Calculated properties

r2SCAN meta-GGA predicts that Cu$_6$Pt$_5$Ni$_3$Co$_2$ (P1) (P1 order with 41% unlike pairs) has a ρ$_{calc}$ of 13.55 g/cc, a mean distance to the closest neighbouring atom of 2.507 Å, a unit cell dimension a of 4.567 Å, a b-axis length of 5.331 Å and a c lattice constant of 9.135 Å.